## ordered Hf0.5Zr0.5O2 [Pc], N_O defect, O position, neighbour shell 2 Hf + 2 Zr averaging 2.19 Å, spin moment 1 μB at q = +4, 0 μB at q = +3
HSE06 results
remark: it has rearranged away from the named sites; one charge is never the lowest (negative U); such values missed their lab check
emission bandwidth at 0 K for electron capture by a center of charge +4: 0.58 eV

## diamond cubic Si [Fd-3m], Au on Si's site next to interstitial Li, net spin 3 μB at charge +1 and 2 μB at charge 0
HSE06 results
remark: the spin is unsure; such values missed their lab check
emission bandwidth at 0 K for electron capture by a center of charge +1: 0.12 eV
PL FWHM (0 K, hole capture, initial charge 0): 0.11 eV

## alpha-Al2O3, nearest-neighbor C_O–H_i pair, spin magnetic moments of 1 and 0 μB in charge states +2 and +1, respectively, metastable in charge state +2
HSE06 results
remark: one charge is never the lowest (negative U); such values missed their lab check
emission bandwidth at 0 K for electron capture by a center of charge +2: 0.90 eV

## 4H-SiC [P63mc], S on C's site next to interstitial C, on the quasi-cubic site of C, net spin 1 μB at charge +3 and 0 μB at charge +2, in a metastable form at charge +2
HSE06 results
remark: the pair isn't bound at some charges; such values missed their lab check
emission bandwidth at 0 K for electron capture by a center of charge +3: 0.29 eV

## β-Si3N4, nearest-neighbor C_Si–V_N pair, N site with 3 Si ligands, mean bond length 1.74 Å, net spin moment 0 μB when the charge is -1 and 1 μB when it is -2, metastable geometry at charge -2
HSE06 results
remark: such values missed their lab check
PL FWHM (0 K, hole capture, initial charge -2): 0.57 eV

## β-Ga2O3, nearest-neighbor Ti_Ga–V_O pair, Ga site with 6 O neighbours at a mean 2.00 Å and O site with 3 Ga neighbours at a mean 1.87 Å, magnetic moment 0 μ_B at q = +1 and 1 μ_B at q = 0
r2SCAN results
remark: the pair isn't bound at some charges; the host also self-traps holes; such values missed their lab check
PL FWHM (0 K, hole capture, initial charge 0): 0.50 eV

## baddeleyite-type HfO2, nearest-neighbor Ti_Hf–H_i pair, spin magnetic moments of 0 and 1 μB in charge states -1 and -2, respectively, metastable in charge state -1
r2SCAN results
remark: one charge is never the lowest (negative U); the pair isn't bound at some charges; the host also self-traps holes; such values missed their lab check
PL FWHM (0 K, hole capture, initial charge -2): 0.53 eV

## MgO [Fm-3m], Sc on Mg's site, net spin 0 μB at charge +1 and 1 μB at charge 0
HISS results
remark: such values missed their lab check
PL FWHM (0 K, hole capture, initial charge 0): 0.77 eV

## zinc-blende ZnS [F-43m], vacancy of Zn, net spin 1 μB at charge -1 and 0 μB at charge -2
HISS results
remark: one charge is never the lowest (negative U); such values missed their lab check
emission bandwidth at 0 K for electron capture by a center of charge -1: 0.27 eV
PL FWHM (0 K, hole capture, initial charge -2): 0.20 eV

## GaAs, nearest-neighbor Si_As–V_As pair, N↑ − N↓ equivalent to 0 μB at q = +2 and 1 μB at q = +1
DD-r2SCAN results
remark: one charge is never the lowest (negative U); such values missed their lab check
emission bandwidth at 0 K for electron capture by a center of charge +2: 0.11 eV

## GaP, Pd_Ga defect, N↑ − N↓ equivalent to 1 μB at q = -2 and 0 μB at q = -3
HISS results
remark: such values missed their lab check
PL FWHM (0 K, hole capture, initial charge -3): 0.16 eV

## diamond (C), Y_C defect, N↑ − N↓ equivalent to 1 μB at q = 0 and 0 μB at q = -1
HISS results
remark: such values missed their lab check
emission bandwidth at 0 K for electron capture by a center of charge 0: 0.22 eV
PL FWHM (0 K, hole capture, initial charge -1): 0.09 eV